| crystal | space group | experiment | functional | formation energy [eV per atom] |
|---|---|---|---|---|
| orthorhombic GeS | #62 | formation enthalpy = -69 kJ/mol (orthorhombic) | r²SCAN+rVV10 | -0.28 |